First-principles data

PET-MAD corrected by r2SCAN, by classical dynamics at 300 K gives tetragonal HfGeO4 (hafnium germanate) (space group I4_1/amd) (temperature: 1200) a linear thermal expansion coefficient at 300 K from molecular dynamics with a DFT-corrected potential of 4.5 ppm/K.
PET-MAD corrected by r2SCAN, by classical dynamics at 300 K predicts that orthorhombic Bi2TiO5 (space group Cmc2_1) has a linear thermal expansion coefficient at 300 K from molecular dynamics with a DFT-corrected potential of 13.6 ppm/K.